Calculated properties

Compound, System, Method, Remark, Zn 2p3/2 core-level shift with respect to the substrate line [eV]
"ZnO(0001) (wurtzite, hydroxylated, 5.6 bridging OH/nm²)", "surface Zn atom (bonded to 4 O; 1.3 Å below the adsorbate-free surface's top heavy atom; one of 2 alike) beside the adsorbed product of the step OH* + H2S → SH* + H2O, coverage 0.92 per nm²", PBEsol ΔSCF on r2SCAN+rVV10 geometries, "its lab check passed, but had no case like this; the slab has an unscreened polarization field; the slab's own field lowers the top's lines by roughly 0.2 eV against the substrate's; the product may have lower forms", 0.54